Simulation summary

Formula & Symmetry & Case & Theory & Thermoelectric power (TEP) at 600 K with doping of 1e+18 per cubic centimetre [μV K⁻¹] & Thermoelectric power (TEP) at 600 K with doping of 1e+19 per cubic centimetre [μV K⁻¹] & Thermoelectric power (TEP) at 600 K with doping of 1e+20 per cubic centimetre [μV K⁻¹] \\
\hline
α-CsHF2 & I4/mcm & electrons & HSE06+SOC & -498 & -302 & -127 \\